Within r2SCAN molecular dynamics, one impact of a neutral 25 eV Ar atom on OH-covered a-HfO2 (6.7 per nm²) (incidence: normal, impact parameters: 1.81 Å (H, 0.8 Å deep) and 1.95 Å (O, 1.2 Å deep), slab temperature: 0 K, depth origin: topmost host atom, positive downward) (remark: the total energy wasn't well conserved; one trajectory, not a mean; a learned potential made the glass) is found to have a potential energy change at 1.2 fs of -0.01 eV, a potential energy change at 7.1 fs of 0.07 eV, a potential energy change at 13 fs of 0.51 eV, a potential energy change at 19 fs of 1.37 eV, a potential energy change at 25.1 fs of 1.71 eV and a potential energy change at 31.2 fs of 2.93 eV.